Simulation summary

At the r2SCAN meta-GGA level, cubic Cr3Rh [No. 221] shows a volume of 12.1 Å^3/atom. At the r2SCAN+D3(BJ)-ATM level, In2GaAl3P6 [P31m] shows a volume of 21.9 Å^3/atom. At the r2SCAN meta-GGA level, cubic Cs2RbAsF6 [No. 225] (-0.8% uniaxial strain along [110]) (remark: without LO-TO splitting) shows a highest Γ-point phonon frequency of 480 1/cm. According to HLE16, Ag2ZnSiS3Se [Cm] has a mean electronic dielectric constant ε∞ of 4.685 and a static refractive index n(0) averaged over directions of 2.165. According to r2SCAN meta-GGA, hexagonal BaLaGa4 [No. 191] has a DOS near EF (about ±0.2 eV) of 0.418 states/eV per atom, a polarization-averaged intraband plasma energy of 2.455 eV, a Drude ħω_p (ab-plane component) of 2.978 eV, a Drude plasma energy ħω_p along the c axis of 0.587 eV, a direction-averaged ρλ of 40.08 10⁻¹⁶ Ω m² and a basal-plane ρλ of 27.34 10⁻¹⁶ Ω m². According to SevenNet-l3i5 (machine-learned potential), rhombohedral SrAlInSnO6 [No. 146] has a heat of formation of -2.18 eV per atom. According to DFT (PBEsol), trigonal MgZn5S3Se3 [No. 156] (+1.2% biaxial strain in the (0001) plane) has an E_strain of 2.447 meV atom⁻¹ and an average in-plane stress (σxx + σyy)/2 (tensile > 0) of 1.508 GPa. At the DFT (PBEsol) level, rhombohedral Cd2Hg2Zn3Te7 [No. 160] shows a calculated lowest direct band-gap energy E_dir of 0.154 eV. At the HSE06 hybrid DFT level, trigonal Sn3Cd2HgTe6 [No. 156] shows a calculated band-gap energy of 0.70 eV. At the PET-OMAD-S (machine-learned potential) level, hexagonal sodium arsenide [No. 194] shows a second-order elastic constant C44 of 10.24 GPa, a VRH Poisson's ratio of 0.244, a polycrystalline longitudinal elastic wave velocity vl of 4.136 km/s, a shear sound speed (polycrystalline) of 2.407 km/s and a Debye temperature derived from elastic moduli of 272.4 K. At the r2SCAN0 level, monoclinic Ga3BiSe4Te2 [No. 8] (on the lattice of BiSb3Se4Te2) shows a calculated lowest direct band-gap energy E_dir of 1.308 eV. According to DFT-LDA, tetragonal Al4PAs2Sb [No. 115] has a lowest zone-centre optic mode frequency (negative when imaginary) of 64.02 1/cm. According to DFT (PBEsol), L12 Fe3Ga (+2% biaxial strain in the (001) plane, other dimensions held) has a magnetic moment per atom of 1.74 Bohr magnetons per atom. At the DFT (PBEsol) level, tetragonal Sr3CaGa2 [No. 123] shows a lowest zone-centre optic mode frequency (negative when imaginary) of 53.26 1/cm, an ab-plane electron-phonon resistivity at 300 K of 46.81 uOhm cm, a phonon-limited resistivity along the c axis at 300 K of 75.07 uOhm cm, an e-ph coupling constant of 0.538 and an electronic mean free path at T = 300 K of 5.133 nm. According to DFT (PBEsol), orthorhombic Y2PdAg [No. 38] has a lowest zone-centre optic mode frequency (negative when imaginary) of 89.50 1/cm. At the MACE-MPA-0 (machine-learned potential) level, tetragonal LaSc2In [No. 123] (on the lattice of LaY2In) (remark: without LO-TO splitting) shows a highest Γ-point phonon frequency of 141 1/cm. According to MS0, tetragonal CsNaCdSnS4 [No. 82] has a conduction-band effective mass of 0.34 m₀. According to SCAN+rVV10, trigonal nickel perrhenate [No. 164] (remark: doubtful) has a conduction-band effective mass of 9.10 m₀. At the r2SCAN meta-GGA level, rhombohedral CuGaW2O6 [No. 146] (+1.6% biaxial strain in the (0001) plane, other dimensions held) shows a lowest zone-centre optic mode frequency (negative when imaginary) of -264.1 1/cm. At the TM level, monoclinic AuAsSe [No. 8] shows a DOS near EF (about ±0.2 eV) of 0.307 states/eV per atom. According to mBEEF, tetragonal Ti5MoAu2 [No. 115] has a calculated band-gap energy of 0.00 eV. According to r2SCAN meta-GGA, tetragonal Au4Ag [No. 139] has a room-temperature resistivity of 3.2 uOhm cm. According to r2SCAN meta-GGA, monoclinic CaPbCdO2Cl2 [No. 8] has a total (electronic + ionic) dielectric constant of 13.5. At the rVV10 level, monoclinic HfSnS2Se2 [No. 6] shows a K0 of 31 GPa. According to DFT (PBEsol), tetragonal MoNi2Cu [No. 123] (on the lattice of MoPt2Cu) (remark: doubtful) has a ⟨vF⟩ of 3.273 10⁵ m/s. According to EAM (force field), orthorhombic Ti3Mo [No. 65] (remark: without LO-TO splitting) has a highest Γ-point phonon frequency of 301 1/cm. At the MACE-MPA-0 (machine-learned potential) level, orthorhombic TiGeSi2O8 [No. 71] (-1.6% biaxial strain in the (001) plane) shows a volume of 8.8 Å^3/atom. According to HSE06 hybrid DFT, Ta2NiAu [P4mm] has a calculated band-gap energy of 0.00 eV. At the DFT-LDA level, Be2PdO4 [Cmmm] shows a heat of formation of -1.56 eV per atom. According to BLYP, orthorhombic TiNiGe [No. 62] (remark: doubtful: it includes the strain energy of another functional's geometry) has a heat of formation of -0.50 eV per atom. According to DFT (PBEsol), tetragonal VPdSi2 [No. 123] (remark: doubtful: the cell is unstable against strain in DFT) has a second-order elastic constant C11 of 183.4 GPa, a second-order elastic constant C12 of 206.9 GPa, a second-order elastic constant C13 of 139.8 GPa, a second-order elastic constant C33 of 272.9 GPa and a second-order elastic constant C44 of 18.10 GPa. According to r2SCAN meta-GGA, orthorhombic BaCu2GeSe4 [No. 23] (+1.5% biaxial strain in the (001) plane, other dimensions held) has an average distance from each atom to its closest neighbor of 2.458 angstrom, a min. Ge–1NN distance of 2.389 angstrom and a d_max from Ge to its first coordination shell of 2.389 angstrom.